We ran vdW-DF3-opt1 on Mo4S7Te (R3m, no. 160) and found that its volume per atom is 18.7 Å³ per atom.